DFT results

4H-SiC [P63mc], Ga on Si's site next to vanadium (V, which isn't a vacancy) on Si's site, 4H polytype, charge -1, spin 1/2, on the hexagonal site of Si and the quasi-cubic site of Si, about Cs symmetry, nucleus: Si with 4 C at 1.84 to 1.90 Å, 3.12 Å from the atom with the most spin, mean of 2 alike | r2SCAN on HSE06 geometries (remark: the isotropic part lacks core polarization) | Si-29 contact hyperfine constant -32.4 MHz | A_dip(²⁹Si) (A∥ = A_iso + 2A_dip) -1.66 MHz
silicon (Si), Mg interstitial defect (Mg_i), charge +1, spin 1/2, about Td symmetry, nucleus: Si with 4 Si at 2.35 to 2.36 Å, 7.09 Å from the atom with the most spin, mean of 12 alike | HSE06 (remark: probably depends on the cell's size; sensitive to the k-mesh; the isotropic part lacks core polarization) | Si-29 contact hyperfine constant -2.22 MHz | A_dip(²⁹Si) (A∥ = A_iso + 2A_dip) -0.25 MHz